Computed values

formula	functional	remark	adsorption free energy in the harmonic approximation at 200 °C and 10 Pa [eV]	adsorption free energy in the harmonic approximation at 300 °C and 10 Pa [eV]	adsorption free energy in the harmonic approximation at 400 °C and 10 Pa [eV]
cyclo[CH2CH2CH2CH2CH2CH2] adsorbed on Ru(10-11)	rev-vdW-DF2	this method missed its lab check on binding energies	0.35	0.58	0.80
MoOCl3 adsorbate on the Si termination of hexagonal MoSi2(10-11)	optB88-vdW//rev-vdW-DF2	the same calculation in rev-vdW-DF2 missed its lab check on binding energies; some starts fell apart, so it may be short-lived	-1.62	-1.31	-1.00